transition-state theory on optB88-vdW//r2SCAN+rVV10 gives MoCl5 adsorbed on a full inhibitor layer of 1,3-diisopropylimidazol-2-ylidene (bound by IiPr → C9H15N2* + ½ H2; 1.3 per nm²) on bare W(110) (1.48 nm² cell) (remark: not checked against measurements; the inhibitors move aside, over an unknown barrier; with estimated vibrations) an Arrhenius activation energy of molecular desorption at 400 °C of 5.59 eV, a log10[k_des,mol (s⁻¹)] at 250 °C of -35.2, a log10[k_des,mol (s⁻¹)] at 400 °C of -23.2 and a log10[k_des,mol (s⁻¹)] at 550 °C of -15.6.